DFT results

AgBrF3 (space group P1)
functional: r²SCAN+rVV10
in-plane electron effective mass: 1.6 m₀
electron effective mass for density of states calculations: 8.4 m₀
electron effective density of states (Nc) at 300 K: 6.1e+20 cm^-3
energy of the next same-spin conduction band above the lowest conduction band: 2.59 eV
absolute energy difference between the majority- and minority-spin conduction band edges: 0.00 eV
hole mass: 2.0 m₀

GdSeCl (space group Pmmn)
functional: r²SCAN+rVV10
in-plane electron effective mass: 4.5 m₀
electron effective mass for density of states calculations: 9.2 m₀
electron effective density of states (Nc) at 300 K: 7e+20 cm^-3
energy of the next same-spin conduction band above the lowest conduction band: 0.00 eV
hole mass: 0.79 m₀
effective hole mass in the layer plane: 0.53 m₀

Na2PoO2(OH)4 (space group C2/c)
functional: r²SCAN+rVV10
in-plane electron effective mass: 0.68 m₀
electron effective mass for density of states calculations: 0.65 m₀
electron effective density of states (Nc) at 300 K: 1.3e+19 cm^-3
energy offset of the second conduction band from the first: 0.87 eV
hole mass: 13 m₀
effective hole mass in the layer plane: 27 m₀

RbH2SI (space group Pmma)
functional: r²SCAN+rVV10
in-plane electron effective mass: 0.47 m₀
electron effective mass for density of states calculations: 0.44 m₀
electron effective density of states (Nc) at 300 K: 7.3e+18 cm^-3
energy offset of the second conduction band from the first: 0.64 eV
hole mass: 1.6 m₀
effective hole mass in the layer plane: 2.3 m₀

AgSeCl4 (space group C2/c)
functional: r²SCAN+rVV10
in-plane electron effective mass: 0.67 m₀
electron effective mass for density of states calculations: 1.6 m₀
electron effective density of states (Nc) at 300 K: 5.2e+19 cm^-3
energy of the next same-spin conduction band above the lowest conduction band: 1.94 eV
hole mass: 1.3 m₀
effective hole mass in the layer plane: 0.85 m₀

AgRuF7 (space group P21/c)
functional: r²SCAN+rVV10
in-plane electron effective mass: 1.9 m₀
electron effective mass for density of states calculations: 8.2 m₀
electron effective density of states (Nc) at 300 K: 5.9e+20 cm^-3
energy of the next same-spin conduction band above the lowest conduction band: 0.00 eV
hole mass: 2.5 m₀
effective hole mass in the layer plane: 1.7 m₀

CuICl (space group P-1)
functional: r²SCAN+rVV10
in-plane electron effective mass: 1.2 m₀
electron effective mass for density of states calculations: 4.9 m₀
electron effective density of states (Nc) at 300 K: 2.7e+20 cm^-3
energy of the next same-spin conduction band above the lowest conduction band: 0.10 eV
hole mass: 2.4 m₀
effective hole mass in the layer plane: 2.9 m₀

EuO(NO3) (space group Aem2)
functional: r²SCAN+rVV10
in-plane electron effective mass: 11 m₀
electron effective mass for density of states calculations: 8.1 m₀
electron effective density of states (Nc) at 300 K: 5.8e+20 cm^-3
energy of the next same-spin conduction band above the lowest conduction band: 0.06 eV
absolute energy difference between the majority- and minority-spin conduction band edges: 2.48 eV
hole mass: 2.5 m₀

SnSeS (space group C2/m)
functional: r²SCAN+rVV10
in-plane electron effective mass: 0.32 m₀
electron effective mass for density of states calculations: 0.50 m₀
electron effective density of states (Nc) at 300 K: 8.8e+18 cm^-3
energy offset of the second conduction band from the first: 0.65 eV
hole mass: 0.63 m₀
effective hole mass in the layer plane: 0.46 m₀

Pd(IO3)2 (space group Pbca)
functional: r²SCAN+rVV10
in-plane electron effective mass: 1.5 m₀
electron effective mass for density of states calculations: 3.3 m₀
electron effective density of states (Nc) at 300 K: 1.5e+20 cm^-3
energy offset of the second conduction band from the first: 0.00 eV
hole mass: 4.0 m₀
effective hole mass in the layer plane: 2.7 m₀

SrPbO2 (space group P21/m)
functional: r²SCAN+rVV10
in-plane electron effective mass: 0.72 m₀
electron effective mass for density of states calculations: 1.1 m₀
electron effective density of states (Nc) at 300 K: 3e+19 cm^-3
energy offset of the second conduction band from the first: 0.89 eV
hole mass: 2.2 m₀
effective hole mass in the layer plane: 1.9 m₀

BiZnO2Cl (space group P21/m)
functional: r²SCAN+rVV10
in-plane electron effective mass: 0.84 m₀
electron effective mass for density of states calculations: 1.7 m₀
electron effective density of states (Nc) at 300 K: 5.3e+19 cm^-3
energy offset of the second conduction band from the first: 0.43 eV
hole mass: 1.7 m₀
effective hole mass in the layer plane: 1.3 m₀